Simulation summary

compound	symmetry	method	result
HfMnRuTa	P4mm	r2SCAN meta-GGA	Hf-5d N(EF) per eV per Hf atom 0.14; Ta-5d N(EF) per eV per Ta atom 0.15; Mn-3d N(EF) per eV per Mn atom 0.17; Ru-4d N(EF) per eV per Ru atom 0.13
Sr2Au3ZnSb4	P-4m2	r2SCAN+rVV10	Sr-4d N(EF) per eV per Sr atom 0.11; Au-5d N(EF) per eV per Au atom 0.063; Zn-3d N(EF) per eV per Zn atom 0.004; Sb-5s N(EF) per eV per Sb atom 0.032; Sb-5p N(EF) per eV per Sb atom 0.26
MgPdPtSc	F-43m	r2SCAN meta-GGA	Sc-3d N(EF) per eV per Sc atom 0.80; Pd-4d N(EF) per eV per Pd atom 0.17; Pt-5d N(EF) per eV per Pt atom 0.24
CaScSb	P4/nmm	r2SCAN+rVV10	Ca-3d N(EF) per eV per Ca atom 0.15; Sc-3d N(EF) per eV per Sc atom 0.42; Sb-5s N(EF) per eV per Sb atom 0.004; Sb-5p N(EF) per eV per Sb atom 0.051
Cu4InSc5	P4/mmm	r2SCAN meta-GGA	Sc-3d N(EF) per eV per Sc atom 0.84; Cu-3d N(EF) per eV per Cu atom 0.11; In-5s N(EF) per eV per In atom 0.025; In-5p N(EF) per eV per In atom 0.29
BRh2Y	P6222	r2SCAN meta-GGA	Y-4d N(EF) per eV per Y atom 0.54; Rh-4d N(EF) per eV per Rh atom 0.42; B-2p N(EF) per eV per B atom 0.33
Ge2Ru2Sm3	Pbcm	r2SCAN meta-GGA	Sm-5d N(EF) per eV per Sm atom 0.31; Ru-4d N(EF) per eV per Ru atom 0.39; Ge-4s N(EF) per eV per Ge atom 0.015; Ge-4p N(EF) per eV per Ge atom 0.22
AsPt6SiSr2	R-3m	r2SCAN meta-GGA	Sr-4d N(EF) per eV per Sr atom 0.21; Pt-5d N(EF) per eV per Pt atom 0.26; Si-3p N(EF) per eV per Si atom 0.33; As-4s N(EF) per eV per As atom 0.068; As-4p N(EF) per eV per As atom 0.15
CaIrLa2	R-3m	r2SCAN meta-GGA	Ca-3d N(EF) per eV per Ca atom 0.67; La-5d N(EF) per eV per La atom 0.89; La-4f N(EF) per eV per La atom 0.070; Ir-5d N(EF) per eV per Ir atom 0.13
Cu2MnTe4Zn	I-42m	r2SCAN+rVV10	Cu-3d N(EF) per eV per Cu atom 0.43; Zn-3d N(EF) per eV per Zn atom 0.018; Mn-3d N(EF) per eV per Mn atom 0.38; Te-5s N(EF) per eV per Te atom 0.009; Te-5p N(EF) per eV per Te atom 0.65
BiInLa2	Cmcm	r2SCAN+rVV10	La-5d N(EF) per eV per La atom 0.62; La-4f N(EF) per eV per La atom 0.037; In-5s N(EF) per eV per In atom 0.004; In-5p N(EF) per eV per In atom 0.23; Bi-6s N(EF) per eV per Bi atom 0.001; Bi-6p N(EF) per eV per Bi atom 0.053
Nb5Ru4V	C2/m	r2SCAN meta-GGA	Nb-4d N(EF) per eV per Nb atom 0.50; V-3d N(EF) per eV per V atom 1.55; Ru-4d N(EF) per eV per Ru atom 0.47